crystal; symmetry; system; theory; remark; result
unmodified RuO₂ (110) surface; -; ordered monolayer of the amine C12H27N (R-NH2 → RNH2*, R = dodecyl), surface density 3.4 molecules per nm², 2 in each cell; optB88-vdW on rev-vdW-DF2 geometries; "this kind of calculation missed its lab check; r2SCAN+rVV10's magnetism here may be an artefact; such changes were mostly too negative; noisy by about 0.05 eV; without spin, though the layer may be magnetic"; change in work function on coating -1.90 eV
a-GaZnO (Ga:Zn = 5:1); -; "O atom (neighbours Ga at 1.89 Å (which has 4 O), Ga at 1.93 Å (4 O), Ga at 1.94 Å (4 O); 2.22 Å from the defect) at an O vacancy (charge +2; the missing O was bonded to 3 Ga; nearest metals Ga at 2.2 Å, Ga at 2.3 Å, Ga at 2.4 Å, Ga at 2.9 Å and Ga at 3.3 Å)"; HSE06 on r²SCAN geometries; "such values missed their lab check; a learned potential made the glass"; "quadrupole coupling C_Q of ¹⁷O 7.37 MHz; field-gradient asymmetry η 0.19"
(2×2) reconstruction of clean GaAs(111)B; -; reaction Zn(C2H5)2(g) → ZnC2H5* + C2H5* (dissociative adsorption) at two atoms of one trimer (bare As and bare As), 1.66 nm² simulation cell; transition-state theory on HSE06-D3(BJ)//r²SCAN+rVV10; r2SCAN+rVV10 missed its lab check on barriers; "log10 of the rate of crossing the barrier in s⁻¹ (from the gas at 1 Torr, per free site, 400 °C) 0.1; log10 of the rate of crossing the barrier in s⁻¹ (from the gas at 1 Torr, per free site, 550 °C) 0.2; log10 of the rate of crossing the barrier in s⁻¹ (from the gas at 1 Torr, per free site, 700 °C) 0.3; log10 of the rate constant of crossing the barrier in s⁻¹ (from the adsorbed state, 400 °C) 7.7; log10 of the rate constant of crossing the barrier in s⁻¹ (from the adsorbed state, 550 °C) 8.5; log10 of the rate constant of crossing the barrier in s⁻¹ (from the adsorbed state, 700 °C) 9.1"
non-crystalline In–Ga–Zn oxide with [In]:[Ga]:[Zn] = 2:3:1; -; "O atom (bonded to 1 In, 1 Ga and 1 Zn; 3.19 Å from the defect) at an O vacancy with one H 3.0 Å away (charge -1; as H on metal; the missing O was bonded to 2 Ga and 1 Zn; the metals nearest to the vacant site are Zn at 1.8 Å, In at 2.0 Å, In at 2.5 Å, Ga at 3.3 Å and Ga at 3.5 Å)"; DFT (r2SCAN); "not checked against measurements; a learned potential made the glass; metals trap two of the electrons, and in HSE06 such forms are almost never as stable as charge +1; includes a lasting rearrangement of the glass; without the cell's charged background, about 0.2 eV higher per unit of positive charge; with the core hole its sign may differ"; "initial-state O 1s binding-energy shift (relative to its element's mean in the defect-free film) -0.27 eV; initial-state O 1s binding-energy shift (relative to the same atom without the defect) -0.29 eV"
formation of cyclo[C(CHC)CHCHCHCH]* and H* from cyclo[C(CHCH)CHCHCHCH]* on the RuAl(110) facet with Al/Ru termination; -; -; harmonic transition-state theory on rev-vdW-DF2; this method missed its lab check on barriers; "log10 of the forward rate constant in s⁻¹ (200 °C) 8.2; log10 of the forward rate constant in s⁻¹ (300 °C) 9.0; log10 of the forward rate constant in s⁻¹ (400 °C) 9.7; log10 of the backward rate constant in s⁻¹ (300 °C, per site at unit coverages) 7.1"
zirconium diboride; P6/mmm, no. 191; In_Zr; PBEsol on r²SCAN geometries; "not checked against measurements; may not be converged with the cell's size"; solution energy (against bulk In and bulk Zr) 5.72 eV
single S adatom on unpassivated W-terminated WC(0001); -; -; r²SCAN+rVV10; -; "distance to the nearest W atom (at its lowest site) 2.42 Å; height above the clean surface's outermost atom (at its lowest site) 1.72 Å; Bader charge (at its lowest site) -0.89 e; magnitude of its Hirshfeld spin moment (at its lowest site) 0.00 μB"
clean (101)-oriented anatase-type TiO₂ surface; -; "C atom (bonded to 3 H and Al; C-Al 1.95 Å) of intact adsorbed AlMe2Cl, 0.86 nm⁻² coverage"; r²SCAN on r²SCAN+rVV10 geometries; -; "Bader charge of C (ground state) -0.70 e; Bader charge of C (with the core hole, counting its charge) -1.34 e; adsorbate's gain of Bader electrons with the core hole (which overstates the charge transfer) 0.12"
Si(100)-2×1 with the dangling bond of every dimer atom saturated by one H; -; "etch step (*Si)2(*SiH)SiH + H2O2(g) → (*Si)2SiH(OH) + *SiH(OH) (H2O2 breaking the Si-Si dimer bond; biaxially strained by -2%), lateral cell size: 1.14 nm²"; r²SCAN+rVV10; its k-points omit Γ, so the gap may be too wide; "highest occupied level of the slab (before the step, relative to vacuum) -5.05 eV; lowest unoccupied level of the slab (before the step, relative to vacuum) -3.39 eV; highest occupied level of the slab (after the step, with any gaseous product gone, relative to vacuum) -4.96 eV; lowest unoccupied level of the slab (after the step, with any gaseous product gone, relative to vacuum) -3.35 eV"
diamond (carbon); -; Ni_C, charge -1, spin 3/2, about Td symmetry, nucleus: Ni with 4 C at 1.77 Å, part of the defect and with the most spin; hybrid DFT (HSE06); "transition-metal guests' couplings missed their lab check; the orbital term is left out, and may be large"; axial ⁶¹Ni hyperfine coupling b (A∥ = a + 2b) 0.00 MHz
non-crystalline In–Ga–Zn oxide with [In]:[Ga]:[Zn] = 5:1:6; -; "Zn atom (bonded to 4 O; 3.24 Å from the defect) at an O vacancy (charge +2; the missing O was bonded to 2 In and 2 Zn; nearest metals Zn at 2.1 Å, In at 2.2 Å, In at 2.3 Å, Zn at 2.4 Å and Zn at 3.2 Å)"; DFT (r2SCAN); "such values missed their lab check; a learned potential made the glass"; "quadrupole coupling C_Q of ⁶⁷Zn 18.3 MHz; field-gradient asymmetry η 0.27"
gas-phase conversion of SiCl(CH₃)₂(OCH₃) to SiCl(CH₃)(OCH₃)₂ via protonolysis by CH₃OH with release of CH₄; -; -; transition-state theory with Eckart tunneling on ωB97M-V//ωB97X-D3(BJ); this method missed its lab check on rates; "log10 of the rate constant in cm³ molecule⁻¹ s⁻¹ (100 °C, high-pressure limit) -36.8; log10 of the rate constant in cm³ molecule⁻¹ s⁻¹ (200 °C, high-pressure limit) -32.4; log10 of the rate constant in cm³ molecule⁻¹ s⁻¹ (300 °C, high-pressure limit) -29.4; log10 of the rate constant in cm³ molecule⁻¹ s⁻¹ (400 °C, high-pressure limit) -27.3"